As measured, TaC (Fm-3m) has a work function of 3.93 eV (298 K). According to r2SCAN, the (10-10) surface of TaC in P63/mmc has a vacuum work function of 3.73 eV.
At the a hydrogen-like model (on r²SCAN's band mass) level, a H interstitial defect in triclinic Ga2Ge2O7 in No. 2 (remark: a hydrogen-like estimate) shows a donor ionization energy of 0.02 eV and an ionisation energy of the defect's deepest level with respect to the closer band edge of 0.02 eV.
According to r²SCAN+rVV10, hexagonal AgAl3 intermetallic in No. 194 has a cell volume per atom of 16.5 Å^3/atom.
At the r2SCAN level, monoclinic BeInSiN3 in No. 9 shows a ΔEf of -0.90 eV per atom.
At the r²SCAN+rVV10 level, the (001) surface of PtSbI in P21/m shows an E_surf of 0.18 J m⁻².
At the r2SCAN level, orthorhombic potassium metavanadate in No. 57 shows an energy gain on self-trapping of an excess electron of 0.68 eV, a self-trapped electron level depth of 1.67 eV and a depth of the self-trapped electron level on V of 1.67 eV.
According to r2SCAN, rhombohedral Ta4GeC3 in No. 166 has a bulk modulus of 270 GPa.
At the a search for surface states (r²SCAN+rVV10) level, tetragonal ordered Mg0.5Cd0.5Te in No. 122 (remark: may differ on a face or cut of like energy) shows a calculated energy range of the band gap covered by surface states of 0.01 eV, a calculated extent of occupied surface states into the band gap of 0.01 eV and a calculated extension of empty surface states into the gap from the conduction band edge of 0.00 eV.
According to r²SCAN+rVV10, cubic indium(I) chloride in No. 221 has a G of 9 GPa and a Young's modulus E of 24 GPa.
At the r2SCAN level, tetragonal Y2ScSi2 (yttrium scandium silicide) in No. 127 shows a cell volume per atom of 22.3 Å^3/atom.
At the DD-r²SCANH with spin-orbit coupling level, tetragonal Hg2Zn2Sn3GeP8 in No. 81 shows a calculated VBM–CBM gap of 1.17 eV.
According to an optimally tuned hybrid (PBE-based), tetragonal Ca7PbSe6S2 in No. 123 has a tuned fraction of short-range exact exchange of 30.7 % and a ⟨r²⟩ − ⟨r⟩² of the Wannier function used for tuning of 3.64 Å².
At the r2SCAN level, Zr2Si2AsS in P4/nmm shows a cell volume per atom of 17.6 Å^3/atom.
At the r2SCAN level, a (112)-oriented surface of tetragonal Ni5CuGe2 (nickel copper germanide) in No. 139 (nonmagnetic calculation) shows a vacuum work function of 4.76 eV.
According to r²SCAN+rVV10, orthorhombic Ca2Hg5In intermetallic in No. 38 has a ρ of 10.33 g/cc, an energy above the lowest-energy combination of other phases of 13 meV per atom, a cohesive energy per atom of 1.79 eV per atom and a density of states at the Fermi energy of 0.39 per eV per atom.
According to r2SCAN, hexagonal ZrFeP (zirconium iron phosphide) in No. 189 has a cell volume per atom of 14.5 Å^3/atom.